* MgIn2S4 (#121): r2SCAN electronic permittivity by r2SCAN 4.88